DFT results

According to DFT-r2SCAN, CdCe2N2Se2(001) (P42/nmc) has an E_surf of 0.78 J/m2. According to r²SCAN+rVV10, the (10-11) surface of YRh3Bi2 (P6/mmm) has an E_surf of 0.63 J/m2. At the DFT-r2SCAN level, the (001) surface of ScZrN2 (P4/mmm) shows an E_surf of 1.56 J/m2. According to DFT-r2SCAN, AlB4Dy(10-12) (P6/mmm) has an E_surf of 1.90 J/m2. At the r²SCAN+rVV10 level, PrRb2SbSe4(101) (P21/m) shows an E_surf of 0.31 J/m2. According to DFT-PBEsol, AgS2Ti(0001) (P63/mmc) has an E_surf of 0.49 J/m2. At the DFT-r2SCAN level, Ag2Si2Sr(112) (I4/mmm) shows an E_surf of 0.89 J/m2. At the r²SCAN+rVV10 level, the (001) surface of Nd2AlTiO5N (P21/m) shows an E_surf of 1.77 J/m2. At the DFT-r2SCAN level, CsN6TaW2(100) (I41/a) (remark: perhaps lowered by a distortion) shows an E_surf of 0.85 J/m2. At the r²SCAN+rVV10 level, Cl24Ge4PdRb6(100) (Cm) shows an E_surf of 0.16 J/m2. According to DFT-r2SCAN, CuHfIr2Mg2(001) (P4/mmm) has an E_surf of 1.27 J/m2. At the DFT-r2SCAN level, the (310) surface of La2BiO2 (Cmcm) shows an E_surf of 0.81 J/m2. At the DFT-r2SCAN level, Lu4O12Ti3(1-20) (P1) shows an E_surf of 1.06 J/m2. At the DFT-r2SCAN level, ordered NiHg0.5Cd0.5(110) (Fdd2) shows an E_surf of 1.06 J/m2. According to r²SCAN+rVV10, Cd5Li6Sb4Sn(132) (I-4) has an E_surf of 0.50 J/m2. According to DFT-PBEsol, GePb3Tm5(11-22) (P63/mcm) has an E_surf of 1.14 J/m2. At the DFT-r2SCAN level, AlPtTa6(111) (Pm-3) shows an E_surf of 2.46 J/m2. According to DFT-r2SCAN, Ca2Fe2N3(100) (C2/m) has an E_surf of 0.95 J/m2. At the DFT-r2SCAN level, B2NiRuTa(125) (Imm2) (spin-restricted) shows an E_surf of 3.08 J/m2. At the r²SCAN+rVV10 level, RbS2Sb(010) (C2/c) shows an E_surf of 0.24 J/m2. At the DFT-r2SCAN level, BaPd(10-10) (P63/mmc) shows an E_surf of 0.55 J/m2. At the DFT-r2SCAN level, Al4CuSc(101) (I4/mmm) shows an E_surf of 1.51 J/m2. According to r²SCAN+U, MnO6PdPt2(021) (Cmmm) has an E_surf of 1.40 J/m2. At the DFT-r2SCAN level, CuLiTe(110) (I-4c2) (remark: perhaps lowered by a distortion) shows an E_surf of 0.34 J/m2. At the r²SCAN+rVV10 level, Ba2ISb(0001) (R-3m) (remark: may be polar) shows an E_surf of 0.67 J/m2. According to DFT-r2SCAN, aragonite-type strontium carbonate(210) has an E_surf of 0.55 J/m2. According to DFT-r2SCAN, BaOs2Si2(210) (Pnma) has an E_surf of 1.06 J/m2. According to DFT-r2SCAN, ScSe3Tb2(01-12) (P-3m1) has an E_surf of 0.47 J/m2. According to DFT-r2SCAN, MgSi(101) (P21/m) has an E_surf of 0.77 J/m2. According to DFT-r2SCAN, GaTaZn2(110) (P4/mmm) has an E_surf of 1.87 J/m2. At the DFT-r2SCAN level, the (01-12) surface of AlRe3O12 (R3m) (remark: may be polar) shows an E_surf of 0.34 J/m2. According to r²SCAN+rVV10, ordered CdTe0.8S0.2(11-23) (R3m) has an E_surf of 0.43 J/m2.